Computed values

compound; case; method; remark; result
bare Pnma-NiSi(010) (shortest cell edge along b); Cl atom (bonded to Ti, and to Ni of the surface) of intact adsorbed TiCl4, surface concentration Γ = 0.89 nm⁻²; RPBE ΔSCF on r²SCAN+rVV10 geometries; "not checked against measurements; the thin slab distorts; the surface is metastable, as it has a lower form; may be in another magnetic state; at best metastable, as a reacted form is lower"; ΔBE(Cl 2p3/2) vs. Cl bonded to Ti in TiCl4(g) (adsorbate-free surface work function Φ added) -2.84 eV
clean Mo(110); "Cl atom (bonded to 3 Mo of the surface; one of 2 alike) of reacted Cl2 (split into 2 × Cl (on Mo)), surface concentration Γ = 0.89 nm⁻²"; r²SCAN ΔSCF on r²SCAN+rVV10 geometries; "not checked against measurements; other products may be lower"; "Cl 2p3/2 core-electron binding energy shift (ΔCEBE) from Cl-bound Cl in Cl2 vapor, vacuum-referenced by adding the adsorbate-free surface's work function -3.86 eV; initial-state component of the Cl 2p3/2 binding-energy shift with respect to Cl bonded to one other Cl in the free Cl2 molecule (vacuum-referenced by adding the adsorbate-free surface's work function) -0.17 eV; final-state effect on the chlorine 2p3/2 core-level shift from chlorine bonded to another Cl atom in an isolated Cl2 molecule after vacuum-level alignment with the adsorbate-free surface's work function -3.69 eV"
clean amorphous InGaZnO4 surface; Cl atom (bonded to Zr, and to In of the surface) of intact adsorbed ZrCl4, surface concentration Γ = 0.86 nm⁻²; r²SCAN ΔSCF on r²SCAN+rVV10 geometries; "not checked against measurements; one small patch, and a learned potential made the glass"; "Cl 2p3/2 binding energy minus that of Cl bonded to Zr in gaseous ZrCl4 -1.24 eV; Cl 2p3/2 XPS shift due to initial-state effects, relative to Zr-bound Cl in ZrCl4 vapor 0.02 eV; screening term in ΔEB(Cl 2p3/2) relative to Zr-bound Cl in ZrCl4(g) -1.26 eV"
Ge(100)-p(2×2) (clean, buckled dimers); "Cl atom (in BCl2; bonded to B; one of 2 alike) of reacted BCl3 (split into BCl2 (on Ge) and Cl (on Ge)), surface concentration Γ = 0.78 nm⁻²"; PBEsol ΔSCF on r²SCAN+rVV10 geometries; "not checked against measurements; other products may be lower; less sure, as electrons probably drifted into a level that the hole pulls down"; Cl 2p3/2 binding energy minus that of Cl bonded to B in gaseous BCl3 -2.19 eV
bare Cu(111); "Cl atom (bonded to Al, and to Cu of the surface; one of 2 alike) of intact adsorbed AlCl3, coverage 1.14 per nm²"; PBEsol ΔSCF on r²SCAN+rVV10 geometries; not checked against measurements; ΔBE(Cl 2p3/2) vs. Cl bonded to Al in AlCl3(g) (adsorbate-free surface work function Φ added) -2.98 eV
OH-terminated amorphous SiO2 (4.1 OH nm⁻²); "Cl atom (bonded to Nb; Cl-Nb 2.33 Å; one of 4 alike) of intact adsorbed NbCl5, surface concentration Γ = 0.69 nm⁻²"; r²SCAN ΔSCF on r²SCAN+rVV10 geometries; "not checked against measurements; one small patch, and a learned potential made the glass; the surface is metastable, as it has a lower form"; "Cl 2p3/2 core-level shift relative to Cl bonded to Nb in gas-phase NbCl5 (heavy-atom neighbor at 2.32 Å) -0.94 eV; initial-state part of the Cl 2p3/2 shift (relative to Cl bonded to Nb in gaseous NbCl5, 2.32 Å from its heavy neighbour) -0.33 eV; final-state (screening) part of the Cl 2p3/2 shift (relative to Cl bonded to Nb in gaseous NbCl5, 2.32 Å from its heavy neighbour) -0.61 eV"
clean Co(0001); Cl atom (bonded to 3 Co of the surface) of reacted MoO2Cl2 (split into ClMoO2 (on Co) and Cl (on Co)), surface concentration Γ = 1.19 nm⁻²; r²SCAN ΔSCF on r²SCAN+rVV10 geometries; "not checked against measurements; other products may be lower"; "ΔBE(Cl 2p3/2) vs. Cl bonded to Mo in MoO2Cl2(g) (adsorbate-free surface work function Φ added) -2.96 eV; Cl 2p3/2 binding-energy shift excluding final-state relaxation, relative to Cl bound to Mo in gaseous MoO2Cl2 and aligned to the vacuum level by adding the adsorbate-free work function -0.10 eV; final-state contribution to the Cl 2p3/2 core-level shift relative to Cl bonded to Mo in gas-phase MoO2Cl2, with the work function of the adsorbate-free surface added -2.86 eV"
hydroxyl-covered monoclinic ZrO2(-111) with a bridging OH density of 4.5 × 10¹⁴ cm⁻²; "Cl atom (in ClMoO2; bonded to Mo) of the adsorbed product of the step O-H* + MoO2Cl2 → O-MoO2Cl* + HCl, surface concentration Γ = 0.75 nm⁻²"; HSE06 ΔSCF on r²SCAN+rVV10 geometries; "not checked against measurements; the product may have lower forms"; Cl 2p3/2 binding energy minus that of Cl bonded to Mo in gaseous MoO2Cl2 -2.61 eV
clean Ru(0001); "Cl atom (in ClSi; bonded to Si) of reacted SiCl2 (split into ClSi (on Ru) and Cl (on Ru)), surface concentration Γ = 0.99 nm⁻²"; RPBE ΔSCF on r²SCAN+rVV10 geometries; "not checked against measurements; other products may be lower"; ΔBE(Cl 2p3/2) vs. Cl bonded to Si in SiCl2(g) (adsorbate-free surface work function Φ added) -2.30 eV
(0001)-oriented α-Al2O3 with its surface hydroxylated to 15.3 bridging OH per nm²; "Cl atom (in Cl3Ti; bonded to Ti; accepting an H bond from O; Cl-Ti 2.34 Å) of the adsorbed product of the step O-H* + TiCl4 → O-TiCl3* + HCl, surface concentration Γ = 0.73 nm⁻²"; PBEsol ΔSCF on r²SCAN+rVV10 geometries; "not checked against measurements; the product may have lower forms"; Cl 2p3/2 binding energy minus that of Cl bonded to Ti in gaseous TiCl4 -3.95 eV
clean Rh(111); Cl atom (bonded to 3 Rh of the surface) of reacted SiMe3Cl (split into C2H6Si (on Rh), CH3 (on Rh) and Cl (on Rh)), surface concentration Γ = 1.01 nm⁻²; r²SCAN ΔSCF on r²SCAN+rVV10 geometries; "not checked against measurements; other products may be lower"; "core-level Cl 2p3/2 binding-energy shift (relative to Cl bonded to Si in gaseous SiMe3Cl, after adding the adsorbate-free surface's work function) -1.62 eV; initial-state part of the Cl 2p3/2 shift (relative to Cl bonded to Si in gaseous SiMe3Cl, after adding the adsorbate-free surface's work function) 1.95 eV; final-state (screening) part of the Cl 2p3/2 shift (relative to Cl bonded to Si in gaseous SiMe3Cl, after adding the adsorbate-free surface's work function) -3.57 eV"
bare Si(100), with buckled dimers (p(2×2)); "Cl atom (bonded to Si of the surface; one of 2 alike) of reacted Cl2 (split into 2 × Cl (on Si)), coverage 0.85 per nm²"; r²SCAN ΔSCF on r²SCAN+rVV10 geometries; "not checked against measurements; other products may be lower"; "ΔEB(Cl 2p3/2) relative to Cl-bound Cl in Cl2 gas -3.95 eV; initial-state component of the Cl 2p3/2 binding-energy shift with respect to Cl bonded to one other Cl in the free Cl2 molecule -1.39 eV; final-state term of the Cl 2p3/2 CLS (ref. Cl bound to Cl in gas-phase Cl2) -2.56 eV"